| crystal | space group | method | result |
|---|---|---|---|
| YZrAs2 | R-3m | HSE | heat of formation -1.55 eV per atom |
| ordered TiNiGe0.5Si0.5 | R3m | GGA-PBEsol | lowest Γ-point phonon frequency excluding acoustic modes (imaginary reported as negative) 151.7 1/cm; Tr(κL)/3 at 300 K 23.52 W m⁻¹ K⁻¹; κ_lat ⊥ c at 300 K 24.57 W m⁻¹ K⁻¹; lattice thermal conductivity in the c direction at 300 K 21.43 W m⁻¹ K⁻¹; mean κ_lat of the monoisotopic crystal at T = 300 K 25.68 W m⁻¹ K⁻¹ |